Q: What does RPBE give for the (10-10) surface of KAg2Au3 (space group P6/mmm) (remark: relaxed again to a volume 8% larger than its try's)?
A: The ΔE_ads(NH3) at the RPBE level is -0.31 eV.

Q: What does RPBE give for the (110) surface of B2 YIr (space group Pm-3m) (slab: large)?
A: The ΔE_ads(NH3) at the RPBE level is -0.60 eV.

Q: What does RPBE give for the (010) surface plane of W4Co2InSn intermetallic (space group Cmcm) (slab: large)?
A: The ΔE_ads(NH3) at the RPBE level is -0.44 eV.